DFT results

compound	symmetry	system	method	density of electronic states g(E) within roughly 0.4 eV on either side of the Fermi level [states/eV per atom]
hexagonal tungsten mononitride	P6̄m2	neutral W monovacancy, 36-atom host supercell	DFT-PBE	0.439